DFT results

| Compound | System | Method | Remark | Result |
|---|---|---|---|---|
| diamond (carbon) | substitutional Se impurity (Se_C), total magnetic moment 0 μB for q = +2 and 1 μB for q = +1 | DD-r²SCAN | - | transition level above valence band (+2/+1) 3.02 eV; transition level below conduction band (+2/+1) 2.56 eV |
| a Si vacancy near the interface of Si2N2O on Si(001) | 0.9 Å into the Si from interface 1, at a site bonded to 2 N + 2 Si | DFT-HSE06 | one site in one model; one charge is only metastable; a nearby site is lower; a lower state of another sort isn't counted; includes a wider rearrangement of the stack; its rebonding leaves an atom further out short of a bond; not converged with the cell's size; this method missed its lab check | transition level above valence band of Si (-2/-3) 1.73 eV; transition level below conduction band of Si (-2/-3) -0.60 eV; transition level above valence band of amorphous Si2N2O (-2/-3) 3.23 eV; transition level below conduction band of amorphous Si2N2O (-2/-3) 1.78 eV |
| AlN(10-10), with one OH on each top Al and one H on each top N | F atom (bonded to W; one of 5 alike) of intact adsorbed WF6, coverage 1.08 per nm² | r²SCAN on r²SCAN+rVV10 geometries | the surface is metastable, as it has a lower form; partly dissociated, with a bond stretched by over 18%; at best metastable, as a reacted form is lower; a bond of the surface opens | Bader charge of F (ground state) -0.63 e; Bader charge of F (with the core hole, counting its charge) 0.04 e; adsorbate's gain of Bader electrons with the core hole (which overstates the charge transfer) 0.19; range of the initial-state F 1s shifts over the like atoms (highest less lowest) 0.44 eV |
| Ge(110), with one H on each top Ge atom | etch step (*Ge)(*GeH)2Ge(NH2) + H2O(g) → (*Ge)(*GeH)Ge(NH2)(OH) + *GeH2 (H2O breaking the Ge-Ge chain bond), 1.36 nm² cell | transition-state theory on HSE06-D3(BJ)//r²SCAN+rVV10 with a ωB97M-V cluster correction | r2SCAN+rVV10 missed its lab check on barriers | log10 of the rate of crossing the barrier in s⁻¹ (from the gas at 1 Torr, per free site, 25 °C) -32.0; log10 of the rate of crossing the barrier in s⁻¹ (from the gas at 1 Torr, per free site, 250 °C) -17.6; log10 of the rate of crossing the barrier in s⁻¹ (from the gas at 1 Torr, per free site, 600 °C) -9.9; log10 of the rate constant of crossing the barrier in s⁻¹ (from the adsorbed state, 25 °C) -27.5; log10 of the rate constant of crossing the barrier in s⁻¹ (from the adsorbed state, 250 °C) -11.2; log10 of the rate constant of crossing the barrier in s⁻¹ (from the adsorbed state, 600 °C) -2.5 |
| amorphous oxide with a metal composition of In:Ga:Zn = 3:2:1 | Ga atom (bonded to 4 O; 2.48 Å from the defect) at interstitial H (charge -1; as a hydroxyl; nearest metals Ga at 2.5 Å, Ga at 2.6 Å, Ga at 2.6 Å, In at 2.8 Å and In at 2.8 Å) | DFT-r2SCAN | not checked against measurements; a learned potential made the glass; it may ionize in a larger cell; metals trap two of the electrons, and in HSE06 such forms are almost never as stable as charge +1; includes a lasting rearrangement of the glass; without the cell's charged background, about 0.2 eV higher per unit of positive charge; with the core hole its sign may differ | initial-state Ga 1s binding-energy shift (relative to its element's mean in the defect-free film) 0.28 eV; initial-state Ga 1s binding-energy shift (relative to the same atom without the defect) 0.07 eV |
| amorphous-phase WO3 | reaction W-O + H2S → W-SH + H-O of one molecule with one W-O bond, local geometry of one site selected for a low transition state: W–O 1.94 Å, W–O–W 105°, 5 O nearest neighbours at the attacked W, 2 W at the leaving O | rev-vdW-DF2 on r²SCAN+rVV10 geometries | not checked against measurements; a learned potential made the glass; other bonds change too; its cells are open ones, with large voids; the search is unsure in glasses with a metal; counted from a lower form of the glass | energy of the molecule beside the bond before it reacts (relative to the free gas and the empty glass) -0.86 eV |
| non-crystalline In-Zn oxide of metal composition In:Zn = 2:1 | In atom (bonded to 5 O; 3.33 Å from the defect) at interstitial H (charge +1; as a hydroxyl; nearest metals Zn at 2.4 Å, In at 2.6 Å, In at 2.7 Å, In at 2.7 Å and Zn at 3.0 Å) | LAK on r²SCAN geometries | such values missed their lab check, which had only other elements; a learned potential made the glass; includes a lasting rearrangement of the glass | quadrupole coupling C_Q of ¹¹⁵In -204 MHz |
| the aqueous cleavage of the Ge-N bond of GeF3-NHGe(OH)3 (a cluster model of the oxidised surface of a nitride of Ge) by HCl | 3 further explicit waters, etchant at 1 mol/L, its parts already together, associative path | B3LYP-D4/C-PCM | this method missed its lab check; rough, as its top isn't a saddle | Gibbs energy rise at 25 °C (between the two points that set ωB97M-V's barrier) 45.8 kJ/mol |